Simulation summary

Task: estimate the r²SCAN result for the (110) face of hafnium tungsten nitride HfW2N4 (space group Pnnm, No. 58).
Answer: work function φ 4.53 eV

Task: estimate the r²SCAN result for the barium aluminum oxide BaAl2O4 (space group P63/mcm, No. 193).
Answer: optical dielectric constant 2.93, wavenumber of the lowest optical phonon at the Γ point 45 cm^-1 and wavenumber of the highest vibrational mode at the Brillouin zone center with TO–LO splitting 1005 cm^-1

Task: estimate the r²SCAN result for the (001) face of NiPtGeSi (space group P21/m, No. 11) (treated as non-magnetic).
Answer: surface formation energy 1.26 J/m2

Q: What does HSE06 with spin-orbit coupling where it matters, averaged at 300 K, over all directions give for Mg6SbAsN2 (space group Fm-3m, No. 225)?
A: The average hole effective mass (HSE06) is 0.42 mₑ.

Q: What does r2SCAN+rVV10 give for the (114) face of Ti5Fe2Ru8Sn2Si3 (space group I4/mmm, No. 139)?
A: The surface formation energy is 2.95 J/m2.

Q: What does r2SCAN+rVV10 give for LiIn2Al2Sb3Te2 (space group I-4m2, No. 119)?
A: The B0 is 41 GPa.

Q: What does r²SCAN give for the neutral Ba vacancy (V_Ba) in barium magnesium cadmium telluride BaMgCdTe3 (space group Cmcm, No. 63)?
A: The vacancy-induced change in total magnetic moment is 0.00 μ_B.

Task: estimate the r²SCAN result for the (110) face of Cu3Au-type Ag3Au.
Answer: surface formation energy 1.07 J/m2